Calculated properties

LDA predicts that a (110)-oriented slab of SrMgScCd (≈8 Å thick, Sr → Ca substitution at the outermost Sr sites) has a density of states within about 0.2 eV of the Fermi level of 1.236 states/eV per atom.

PBEsol predicts that HfZrN2 in P4/mmm has a density of states within about 0.2 eV of the Fermi level of 0.305 states/eV per atom, a mean Fermi velocity of 10.18 10⁵ m/s, a shear modulus (Hill average) of 165.9 GPa, a Young's modulus (Hill average) of 415.9 GPa, an elastic constant C11 of 494.4 GPa and an elastic constant C12 of 241.7 GPa.

LDA gives a (11-20) slab of C40 TaSi$_2$ in P6$_2$22, no. 180 (8.7 Å thick film) a density of states within about 0.2 eV of the Fermi level of 0.336 states/eV per atom.

r2SCAN predicts that a (110) slab of fluorite-type Al$_2$Cu (8.2 Å thick film) has a density of states within about 0.2 eV of the Fermi level of 0.452 states/eV per atom.

PBE predicts that PdNiTe4 in C2/m has a density of states within about 0.2 eV of the Fermi level of 0.511 states/eV per atom.

PBE predicts that a (001) slab of CoCu$_2$ in I4/mmm, no. 139 (11.2 Å thick film) has a density of states within about 0.2 eV of the Fermi level of 0.902 states/eV per atom, a spin polarisation near the Fermi level of -61.79 % and a largest spin moment on one atom of 1.679 μB.

r2SCAN gives a (101) slab of W$_2$B in I4/mcm, no. 140 (9.0 Å thick film) a density of states within about 0.2 eV of the Fermi level of 0.514 states/eV per atom.

PBEsol gives a (001) slab of LiNiO$_2$ in I4$_1$/amd, no. 141 (4.2 Å thick film) a density of states within about 0.2 eV of the Fermi level of 0.697 states/eV per atom.

PBE+D3(BJ) predicts that the (110) surface of Li2ZnGe in F-43m (6.5 Å film) has a density of states within about 0.2 eV of the Fermi level of 0.347 states/eV per atom.

r2SCAN predicts that a (100) slab of ReCoB in Pnma, no. 62 (11.1 Å thick film) has a density of states within about 0.2 eV of the Fermi level of 0.723 states/eV per atom.

PBEsol gives a (100) slab of C54 TiGe$_2$ (3.7 Å thick film) a density of states within about 0.2 eV of the Fermi level of 0.769 states/eV per atom.

PBE gives a (001) slab of Ni$_3$Cd$_2$Sn$_2$ in C2/m, no. 12 (9.8 Å thick film) a density of states within about 0.2 eV of the Fermi level of 0.710 states/eV per atom.